Computed values

Formula, Symmetry, System, lab value, Method, Remark, Result
InGeTe, R-3m, -, -, rVV10, -, formation energy -0.17 eV/atom
Ti4NbAl11, "P4mm, tetragonal", "Ta-for-Nb substitution, 1/4 substitution", -, PBEsol, -, substitutional energy 0.23 eV
Sc2Ir3Ga, "P-3m1, trigonal", -, -, PBEsol, -, C33 345.2 GPa; C44 89.90 GPa; ν (Hill average) 0.296; polycrystalline longitudinal sound velocity 4.970 km s⁻¹; polycrystalline shear wave velocity 2.675 km s⁻¹; elastic Debye temperature θ_D 358.5 K
Zr2VN2, "C2/m, monoclinic", "(110)-oriented surface, 8.2 Å thin film", -, r2SCAN, -, surface energy 2.72 J m⁻²
YbPd2Si, "Pnma, orthorhombic", "(010)-oriented surface, 3.4 Å thin film", -, r2SCAN, -, mean nearest-neighbor separation 2.518 Å; film thickness (nucleus to nucleus) 2.778 Å; separation of the closest pair of atoms 2.367 Å
rocksalt ThN, "Fm-3m, cubic", "(001)-oriented surface, 7.7 Å thin film", ThN (Fm-3m): work function 3.1 eV, HISS, -, work function φ 2.15 eV
V15Rh, "Pm-3m, cubic", "Ti-for-vanadium substitution (site 4 of 4), 1/30 substitution", -, r2SCAN+SOC, doubtful: it includes the strain energy of another functional's geometry, substitutional energy 0.27 eV
CdGeO3, "C2/c, monoclinic", "(001)-oriented surface, 10.5 Å thin film", -, MACE-MPA-0 (machine-learned potential), -, surface energy 0.75 J m⁻²
LaScGa2, "Fm-3m, cubic", "(110)-oriented surface, 12.5 Å thin film", -, LDA, -, DOS near E_F (about ±0.2 eV) 0.778 states/eV per atom
PdS, P42/mmc, "(101) surface, 12.1 Å film", -, HISS, -, ionization potential 6.50 eV
Hf4PdCu, P4/mmm, -, -, r2SCAN, -, a-axis lattice constant 3.197 Å; c-axis length 11.10 Å; mass density 12.93 g cm⁻³; mean nearest-neighbor separation 2.858 Å; separation of the closest pair of atoms 2.839 Å
InAl5N3P3, "P3m1, trigonal", "Sb-for-P substitution (next to 3 Al and 1 In), 1/12 substitution", -, PBEsol, -, DOS near E_F (about ±0.4 eV) 0.137 states/eV per atom